First-principles data

compound	space group	system	method	result
Mn-Fe-Al compound Mn2FeAl5	Amm2	-	AM05	near-Fermi-level density of states (DOS, window half-width ≈ 0.4 eV) 0.649 states/eV per atom; electron spin polarization in an energy window around E_F -27.71 %; maximum local spin moment 2.236 Bohr magnetons
Co2O (cobalt oxide)	Pnnm	-	PBEsol	near-Fermi-level density of states (DOS, window half-width ≈ 0.4 eV) 1.132 states/eV per atom; electron spin polarization in an energy window around E_F -80.29 %; Voigt–Reuss–Hill shear modulus 42.96 GPa; Hill-averaged Young's modulus 119.9 GPa; maximum local spin moment 1.894 Bohr magnetons; Poisson's ratio from the Hill-averaged bulk and shear moduli 0.396
CoPt2Ni3Si6 (cobalt platinum nickel silicide)	P4mm	-	vdW-DF2	near-Fermi-level density of states (DOS, window half-width ≈ 0.4 eV) 0.342 states/eV per atom
Fe-Co-Pt-Ni compound Fe3CoPtNi7	Pmmm	-	HSE06	near-Fermi-level density of states (DOS, window half-width ≈ 0.4 eV) 0.194 states/eV per atom; electron spin polarization in an energy window around E_F -1.82 %; maximum local spin moment 3.527 Bohr magnetons
Cu6ZnO8 (copper zinc oxide)	Fm-3m	-	r²SCAN	near-Fermi-level density of states (DOS, window half-width ≈ 0.4 eV) 0.458 states/eV per atom
Ag2Sn2SiGeSe8	C2	-	vdW-DF2	near-Fermi-level density of states (DOS, window half-width ≈ 0.4 eV) 0.364 states/eV per atom
In4Sn4BiSb3	Cm	-	PBEsol	near-Fermi-level density of states (DOS, window half-width ≈ 0.4 eV) 0.434 states/eV per atom; relative energy E_rel (reference: P3m1 ordering) -0.343 meV atom⁻¹
La-Zn-Ag-Ga compound La4ZnAg2Ga	R3m	ordered R3m structure with 75% unlike-atom pairs	BEEF-vdW	near-Fermi-level density of states (DOS, window half-width ≈ 0.4 eV) 1.070 states/eV per atom
SrMg2Ir4Si4 (strontium magnesium iridium silicide)	I-42m	at p = 7.5 GPa	HSE06	near-Fermi-level density of states (DOS, window half-width ≈ 0.4 eV) 0.311 states/eV per atom
Mn-Co-Ni compound Mn3Co2Ni7	Pmmm	-	PBEsol	near-Fermi-level density of states (DOS, window half-width ≈ 0.4 eV) 1.309 states/eV per atom; electron spin polarization in an energy window around E_F 18.58 %; maximum local spin moment 2.819 Bohr magnetons
Nb2MoWS6Se2	P1	-3% (001) biaxial strain, out-of-plane dimension fixed	GFN1-xTB (tight binding)	near-Fermi-level density of states (DOS, window half-width ≈ 0.4 eV) 0.549 states/eV per atom; strain energy per atom 13.73 meV atom⁻¹; average in-plane stress (σ_xx + σ_yy)/2 (tensile > 0) -5.352 GPa
Zr3Ni4Si3Ge	Imm2	-3% biaxial strain in the (001) plane	v2-sregTM	near-Fermi-level density of states (DOS, window half-width ≈ 0.4 eV) 0.398 states/eV per atom
Hf5SSe4Te5	P3m1	keeping the Pt5SSe4Te5 lattice	HSE06	near-Fermi-level density of states (DOS, window half-width ≈ 0.4 eV) 0.159 states/eV per atom
Sr3Ta2TiO9 (strontium tantalum titanium oxide)	P-3m1	-	mBEEF	near-Fermi-level density of states (DOS, window half-width ≈ 0.4 eV) 0.232 states/eV per atom
HfZrV4Mo2C6	Pm	keeping the HfZrTa4Mo2C6 lattice	PBEsol	near-Fermi-level density of states (DOS, window half-width ≈ 0.4 eV) 0.721 states/eV per atom
FeCSi	C2/m	FM ordering	r²SCAN	near-Fermi-level density of states (DOS, window half-width ≈ 0.4 eV) 0.329 states/eV per atom; electron spin polarization in an energy window around E_F 14.45 %; maximum local spin moment 0.837 Bohr magnetons